Computed values

crystal	symmetry	system	theory	remark	result
gas-phase reaction Ni(PF3)4 → Ni(PF3)3 + PF3	-	-	a collision-limit estimate on r2SCAN-D4//PBE0-D3(BJ) with Lindemann falloff	not checked against measurements	log10 of the upper-bound first-order rate constant (s⁻¹) at 300 °C under 100 Pa of N₂ 4.1
LiF(100)	-	ligand transfer F* + MoO2Cl2 → Cl* + MoO2FCl, which hands Cl to a top Li atom (originally bonded to 5 F), 1.18 nm² cell	r2SCAN+rVV10	-	length of the newly formed Cl-Li bond in the product 2.37 angstrom
surface reaction CH₂CHCH(CH₂)O_ads → CH₂CHCHCH₂_ads + O_ads on single-crystal Ir(100)	-	-	r2SCAN+rVV10//rev-vdW-DF2	not checked against measurements	ΔE_rxn (species adsorbed separately) -0.58 eV
the reaction AlH3Cl* + NiCl* → AlH2Cl* + NiHCl* on Al-terminated Ni2Al3(10-11)	-	-	harmonic transition-state theory on optB88-vdW//rev-vdW-DF2	the same calculation in rev-vdW-DF2 missed its lab check on barriers	log10 of the forward rate constant in s⁻¹ at 200 °C, per site at unit coverages 7.3; log10 of the forward rate constant in s⁻¹ at 300 °C, per site at unit coverages 8.3; log10 of the forward rate constant in s⁻¹ at 400 °C, per site at unit coverages 9.0; log10(k_rev/s⁻¹) at 300 °C, per site at unit coverages 6.9
one H₂ molecule on defect-free suspended single-layer 1H-WS₂	-	-	rev-vdW-DF2 on r2SCAN+rVV10 geometries	r2SCAN+rVV10 missed its lab check on the few such cases measured; assumes that the spin changes freely; the gas bonds to the opening on its way, and may stay there; the molecule splits and forms again on the way; partly strain, at r2SCAN+rVV10's lattice constant	permeation barrier height E(TS) − E(physisorbed) 5.36 eV
the reaction HCOOH* → CHOH* + O* on Ru(0001) precovered with 0.6 cymene per nm²	-	1.59 nm² cell, cymene: p-cymene	r2SCAN+rVV10//rev-vdW-DF2	the same calculation in rev-vdW-DF2 missed its lab check on clean surfaces' barriers	activation energy (E_a) relative to the adsorbed reactant state 0.47 eV
O diffusing outward at the hexagonal MoSi₂(101̄1) surface with Si termination	-	adsorbed oxygen at 5.6 atoms per nm² (4 per cell), only the most loosely bound atom below the surface, moving from its most favorable site between 2.15 and 4.3 Å deep to the most favorable one at most 2.15 Å deep	r2SCAN+rVV10 on rescaled rev-vdW-DF2 geometries	not checked against measurements; not the effective barrier, as the route passes a lower minimum that would trap the atom	transition-state energy relative to the initial state, excluding zero-point energy 0.26 eV
diamond (Fd-3m) with 1.56% of the C atoms replaced by In (2.8×10²¹ cm⁻³)	-	periodic neutral impurities, r2SCAN lattice of the undoped host, spin-orbit coupling neglected	TASK on r2SCAN geometries	not checked against measurements; its carriers are neither clearly free nor bound; the valence band edge is ill-defined	ΔE on doping, lowest split VBM level (majority spin) -0.903 eV; share of the majority-spin VBM spectral weight carried by the lowest split level 49 %; majority-spin VB edge shift (doped − undoped), second-lowest split level 0.965 eV; share of the valence-band-edge spectral weight in its second-lowest split component (majority spin) 45 %
Ni₂Si	No. 62	diffusion of interstitial P, P on the Si site with that atom kicked out in the ground state, along the fastest diffusion direction, [010], at 1 bar P2, assuming a dilute solution and no compound formation	PBEsol + harmonic transition-state theory on rescaled r2SCAN geometries and vibrations	not checked against measurements; the lowest interstitial has a host atom off its site, which may take a high barrier to reach; in the undisturbed crystal it would dissolve less, bind to vacancies more strongly and perhaps move faster; the small cell strains the saddle, raising its energy; reaching this path from the most stable site may cost more	log₁₀[Φ/(atoms m⁻¹ s⁻¹)] at 100 °C -21.8; log₁₀[Φ/(atoms m⁻¹ s⁻¹)] at 400 °C -4.3; log₁₀[Φ/(atoms m⁻¹ s⁻¹)] at 800 °C 4.0
interstitial H near SiO₂-covered polar faces of Al₀.₂₅Ga₀.₇₅N	-	1.5 Å into the amorphous SiO2 from interface 1, the metal face, (0001), of Al0.25Ga0.75N against SiO2, bonded to 1 O at charge +1, bonded to 1 Ga at charge -1, Fermi level at the VBM of Al0.25Ga0.75N, against H2 molecules	HSE06	one site in one model; not checked against measurements	ΔH_f (q = +1) -2.45 eV; ΔH_f (q = -1) 2.64 eV
amorphous phase of In-Ga-Zn-O with 1:3:6 cation stoichiometry	-	Zn atom (bonded to 4 O; 2.62 Å from the defect) at an O vacancy holding one H (charge +1; as H on metal; the missing O was bonded to 1 Ga and 3 Zn; nearest metals Zn at 1.8 Å, Zn at 1.8 Å, Zn at 2.7 Å, Zn at 2.9 Å and Ga at 2.9 Å)	r2SCAN	not checked against measurements; a learned potential made the glass; includes a lasting rearrangement of the glass; without the cell's charged background, about 0.2 eV higher per unit of positive charge; with the core hole its sign may differ	initial-state contribution to the Zn 1s binding energy shift from the average over Zn atoms in the defect-free film 0.62 eV; defect-induced initial-state shift in the Zn 1s binding energy of the same atom 0.24 eV
ordered Hf₀.₅Zr₀.₅O₂	No. 7	Pt_Hf defect, polar orthorhombic phase, Hf and Zr in alternate (001) planes, charge -1, spin 1/2, about C1 symmetry, nucleus: O with 1 Hf at 2.03 Å and 2 Zr at 2.03 to 2.13 Å, 2.81 Å from the atom with the most spin	HSE06	-	¹⁷O Fermi contact term -14.9 MHz; electron–nuclear dipolar coupling constant T for ¹⁷O (A∥ = A_iso + 2T) -2.80 MHz; ¹⁷O NQCC 0.85 MHz; quadrupolar asymmetry parameter η_Q 0.76; ∫(ρ↑ − ρ↓) dV over the atom's Voronoi cell 0.022 electrons; s-projected spin magnetization within the atom's PAW sphere 0.002 electrons
bare β-Si3N4(0001)	-	Cl atom (bonded to Si, and to Si of the surface; Cl-Si 2.48 Å, Cl-surface Si 2.08 Å) of intact adsorbed Si2Cl6, coverage 0.67 per nm²	r2SCAN ΔSCF on r2SCAN+rVV10 geometries	not checked against measurements; the surface is metastable, as it has a lower form; partly dissociated, with a bond stretched by over 18%; at best metastable, as a reacted form is lower	Cl 2p3/2 binding energy minus that of Cl bonded to Si in gaseous Si₂Cl₆ -0.97 eV; initial-state contribution to the Cl 2p3/2 core-level shift relative to Cl bonded to Si in gas-phase Si₂Cl₆ 0.48 eV; electronic relaxation part of the chlorine 2p3/2 XPS shift, referenced to Cl attached to Si in Si₂Cl₆ vapour -1.45 eV
the reaction CH3C(CH2)CH3* → CH3C(CH2)CH2* + H* on Al-terminated NiAl(100)	-	-	RPBE//rev-vdW-DF2	not checked against measurements	ΔE_rxn (species adsorbed separately) -0.28 eV
Cu-site Na in amorphous Cu₅₀Zr₅₀	-	arithmetic mean over sites	r2SCAN	not checked against measurements; a learned potential made the glass; some hops differ from the host atom's; only 1 site gave a value; sites were chosen for an easy hop of the host's atom	solute–vacancy binding energy for an adjacent Cu vacancy (positive = attraction) 0.22 eV
cubic Y₂O₃	-	Hᵢ-Zr_Y pair, charge -1, spin 1/2, on the Y site with 6 O at a mean 2.28 Å, about C1 symmetry, nucleus: Zr with 6 O at 2.15 to 2.26 Å, part of the defect and with the most spin	r2SCAN on HSE06 geometries	hardly checked against measurements for such a metal; the orbital term is left out, and may be large; the isotropic part lacks core polarization; in a test radical the isotropic part was over 25% off the all-electron value	Zr-91 spin-dipolar hyperfine constant A_dip (A∥ = A_iso + 2A_dip) -8.26 MHz
bare tetragonal SrTiO₃(001), SrO-ended, after 5.0 O per nm² were each replaced by 2 Br	-	removal of one surface atom as TiBr4(g), 1.21 nm² supercell	r2SCAN+rVV10	not checked against measurements; a rebuilt layer, which a real surface needn't reach; an upper bound	energy required for removal at the least strongly held site found, any ligands being taken from the surface 7.26 eV
isolated Pt adatom on graphene under 1.5% biaxial tensile strain	-	-	transition-state theory on rev-vdW-DF2 with r2SCAN+rVV10's prefactor	the same calculation in r2SCAN+rVV10 missed its lab check on barriers; only a scale, as the barrier is under 3 kT	adatom hop rate per path along the easy diffusion direction at 400 °C 1.4e+11 s⁻¹
alpha-Al₂O₃	No. 167	Cd_Al defect, charge 0, spin 1/2, about C1 symmetry, nucleus: O with 3 Al at 1.83 to 1.97 Å and 1 Cd at 2.03 Å, 4.11 Å from the atom with the most spin	HSE06	-	p contribution to the site's PAW-sphere spin magnetisation 0.197 electrons
reaction Co(tmeda)Cl2* → Co(tmeda)Cl* + Cl* on Si-terminated CoSi2(111) precovered with 6.1 I per nm²	-	1.49 nm² cell, tmeda: tetramethylethylenediamine	harmonic transition-state theory on optB88-vdW//rev-vdW-DF2	the same calculation in rev-vdW-DF2 missed its lab check on clean surfaces' barriers; an adsorbed state may be short-lived; the layer rearranges into a higher form than its reference, and a lower one may exist; the search may have missed a lower arrangement of the layer; no saddle, and the path may rise further; may be too fast, as any rise to the separated fragments isn't counted	lg(k_fwd/s⁻¹) at 200 °C 3.4; lg(k_fwd/s⁻¹) at 300 °C 4.9; lg(k_fwd/s⁻¹) at 400 °C 6.0
F on O's site in amorphous InGaZnO4	-	at an O site originally bonded to Ga at 1.83 Å, Ga at 1.85 Å, Zn at 1.96 Å	r2SCAN	a learned potential made the glass; not checked against measurements; one site in one model; includes a lasting rearrangement of the glass	Fermi level, counted upwards from the conduction band minimum, at which the ion takes two electrons and parts into a neutral O vacancy and a distant ion (charge +1) 0.53 eV
amorphous GaZnO_x (Ga/Zn = 1/1)	-	O atom (bonded to 1 Ga and 2 Zn; 3.37 Å from the defect) at an O vacancy holding one H (charge +1; as H on metal; the missing O was bonded to 2 Ga and 1 Zn; nearest metals Ga at 1.8 Å, Zn at 2.0 Å, Ga at 2.8 Å, Ga at 3.5 Å and Ga at 3.6 Å)	LAK on r2SCAN geometries	such values missed their lab check; a learned potential made the glass	nuclear quadrupole coupling constant C_Q of ¹⁷O -4.62 MHz
Ti diffusion along the coincidence interface of Rh(111) with Ti-terminated TiN(111)	-	domain-matched at 16:13 surface unit cells, 13.9° twist, TiN carrying strains of -0.4% and -0.4%	r2SCAN	this method missed its lab check; an idealized interface	excess energy of Ti on a substitutional site over the most favorable Ti configuration there 0.00 eV
initially bare Si(100), with buckled dimers (p(2×2)), after adsorbing 5.1 I per nm²	-	removal of one surface atom as SiI(g), 1.18 nm² cell	RPBE//r2SCAN+rVV10	not checked against measurements; an upper bound	energy required for removal at the least strongly held site found, any ligands being taken from the surface 4.41 eV